Simulation summary

r2SCAN+rVV10 predicts that a short-circuited Rh(111)/Hf₀.₅Zr₀.₅O₂(111)/Rh(111) capacitor with the film in the ferroelectric Pca2_1 phase (6 cation planes thick, ordered alloy, fcc Rh strained to fit the film, abrupt single-domain model, polarization counted from cubic fluorite, with 1/2 O added and 1/2 H added for each outermost cation at its top interface, polarized toward the top interface, at the interface that the polarization points away from) (remark: not checked against measurements) has a 2D density of O(film)···Rh(electrode) close contacts of 11.0 per nm², a shortest distance from a film oxygen atom to an electrode rhodium atom of 1.97 angstrom, an avg. contact length, film O to electrode Rh of 2.18 angstrom, a 2D density of Zr(film)···Rh(electrode) close contacts of 17.7 per nm², a shortest distance from a film zirconium atom to an electrode rhodium atom of 2.94 angstrom and an avg. contact length, film Zr to electrode Rh of 3.46 angstrom.